DFT results

Task: estimate the DFT (PBE) result for cubic perovskite RbVF3.
Answer: theoretical density 4.26 g/cm^3, E_compound − E_competing phases 78 meV per atom and atomization energy per atom 4.55 eV atom⁻¹

Q: What does the Bethe-Salpeter equation (on r2SCAN's bands) give for cubic cesium hexachlorohafnate (Fm-3m)?
A: The S_1 exciton binding energy (BSE) is 2.044 eV, the energy offset ΔE of the lowest optically bright exciton from the lowest singlet state is 389 meV, the total oscillator strength f_tot of the first bright exciton is 1.55 per nm³, the polarization-maximized oscillator strength of the lowest bright excitonic transition is 1.6 per nm³ and the singlet–triplet exchange splitting of the lowest exciton is 232.5 meV.